compound  symmetry  case  method  EA [eV]
CoI3  R-3  sheet, 1 layer  TM  4.48
orthorhombic PtS2  Pbca  isolated sheet, layer count 3  TPSS  3.83